DFT results

| crystal | system | theory | remark | NQCC C_Q for ²H [MHz] | ηQ |
|---|---|---|---|---|---|
| amorphous InGaZnO4 | H atom (of a hydroxyl; nearest O at 0.995 and 1.73 Å; its O has Ga at 1.87 Å (which has 5 O), In at 2.09 Å (6 O)) at an O vacancy holding two H (charge +2; as one H on metal and a hydroxyl; the missing O was bonded to 2 In, 1 Ga and 1 Zn; nearest metals In at 2.0 Å, Zn at 2.1 Å, Ga at 2.3 Å, In at 2.8 Å and Zn at 3.2 Å) | HSE06 on r2SCAN geometries | such values missed their lab check, which had only other elements; a learned potential made the glass | 0.204 | 0.12 |